Calculated properties

Crystal  Space group  Case  Functional  Remark  Result
CuAuSn  P63/mmc  -  r2SCAN  -  volume 18.4 Å³/atom
IrO3  R-3c, rhombohedral  Li interstitial defect  PBEsol  -  binding energy of one added Li atom 3.47 eV; voltage for one added Li atom 3.47 V; volume that one added Li atom takes up 8.4 Å³; change of the cell's net moment with one Li atom added 0.00 μB
La2Ni4ZnSb3  P-4m2, tetragonal  -  r2SCAN  -  net magnetic moment 0.00 μB/atom
MnHg8As7P8  Cm, monoclinic  -  r2SCAN+rVV10  -  bulk modulus 33 GPa
Fe5Ga3  Cmmm  -  r2SCAN, for its lowest face  -  surface energy 1.52 J/m²; work function 4.65 eV
CdBeS2  Pna21, orthorhombic  -  r2SCAN  -  energy of the cheapest swap of two unlike atoms 0.84 eV
pyrochlore La2Hf2O7  Fd-3m, cubic  (331) face  r2SCAN+rVV10  -  surface energy 1.54 J/m2
Ta2Mn  I4/mmm, tetragonal  -  r2SCAN  -  shear modulus 111 GPa; Young's modulus 287 GPa
HfVO4  C2/m  -  HSE06 (on a learned potential's structures, which DFT didn't relax again where its forces were small, with any size correction from that potential's own relaxations, and in HSE06's lattice)  here with no correction for the supercell's size  migration barrier for interstitial Cu along the easiest path, by HSE06 0.375 eV
Tm2GaTe  Cmcm, orthorhombic  -  r2SCAN  -  density 8.84 g/cm³; energy above competing phases -6 meV/atom; states at Fermi level 0.56 per eV per atom
LuZrN2  R-3m, rhombohedral  (10-14) face  r2SCAN  on (10−14), O next to Lu, H to Lu and N  barrier to splitting adsorbed H2O in r2SCAN 0.06 eV; transition-state energy for splitting H2O in r2SCAN -0.66 eV
CuAu-ordered In0.5Ga0.5Sb  P-4m2, tetragonal  (210) face  r2SCAN+rVV10  -  surface energy 0.65 J/m2
Ti2Si  I4/mcm, tetragonal  (312) face  PBEsol  -  work function 3.96 eV
CaLaMgTaO6  Pc, monoclinic  -  r2SCAN+rVV10  -  formation energy -3.47 eV/atom
Y2CH2  P-3m1, trigonal  -  r2SCAN+rVV10  -  shear modulus 72 GPa; Young's modulus 174 GPa
Cu2MgSiSe2S2  Pmn21  -  HSE06  -  computed band gap 2.76 eV